Simulation summary

rutile-phase TiO2 containing 2 Al in place of Ti and 1 vacant O site per 16 formula units (lowest arrangement found, (110) film clamped to the lattice of MoO2, space group P1, the ideal rutile cell's axes a ≤ b) was studied in PBEsol (remark: not checked against measurements; the rutile cell can't hold a distortion that may lower it; functionals disagree on whether it's polar; for one orientation of the dopants; the cell is polar, so this may be a frozen ferroelectric's response; undoped rutile TiO2 comes out much too soft; includes local shifts around the defects), where its ionic polarization P_ion (nominal charges) equals 8.0 μC/cm2.

Zr-doped rutile TiO2 (1 Zr replacing Ti in 8 formula units) ((001) film at -2% biaxial strain, space group C2/m, the ideal rutile cell's axes a ≤ b) was studied in r2SCAN+rVV10 (remark: not checked against measurements; functionals disagree on whether it's polar; undoped rutile TiO2 comes out much too soft; includes local shifts around the defects), where its ionic polarization P_ion (nominal charges) equals 0.0 μC/cm2.

perovskite SrTiO3 ((110) film clamped to the lattice of SrNbO3, space group Cc, pseudocubic axes a ≤ b) was studied in PBEsol (remark: not checked against measurements; the cell is polar, so this may be a frozen ferroelectric's response; omits the quantum motion that keeps real SrTiO3 non-polar), where its ionic polarization P_ion (nominal charges) equals 29.1 μC/cm2.

Within PBEsol, perovskite-phase SrTiO3 with La occupying 1 of the Sr sites and Al occupying 1 of the Ti sites in 4 formula units (lowest arrangement found, (001) film clamped to the lattice of SrMoO3, space group P1, pseudocubic axes a ≤ b) (remark: not checked against measurements; for one orientation of the dopants; the cell is polar, so this may be a frozen ferroelectric's response; omits the quantum motion that keeps real SrTiO3 non-polar; includes local shifts around the defects) is found to have an ionic polarization P_ion (nominal charges) of 14.0 μC/cm2.